Calculated properties

bare, unpassivated NiSi(010) (space group No. 62, Pnma setting, b shortest), Si atom (in SiH3; bonded to 3 H, and to 2 Ni and Si of the surface) of reacted SiH3Cl (split into SiH3 (on Ni and Si) and Cl (on Si)), adsorbate coverage of 0.89 per nm²
functional: r2SCAN on r2SCAN+rVV10 geometries
remark: the thin slab distorts; the surface is metastable, as it has a lower form; other products may be lower
Bader effective charge of silicon in the ground state: 1.63 e
net Bader charge of the core-ionized silicon atom, core-hole charge included: 0.40 e
number of electrons gained by the adsorbate on core-hole formation from Bader analysis, which overestimates the charge transfer: 1.21